Calculated properties

1. Au5Zn4Al in P4/mmm: PET-MAD-S 1.6 (machine-learned potential) (remark: doubtful: it relaxed to a cell whose proportions differ from the given one's by over 8%) compression modulus 109 GPa
2. ZrTiZnGa in I-4m2: PET-MAD-S 1.6 (machine-learned potential) compression modulus 105 GPa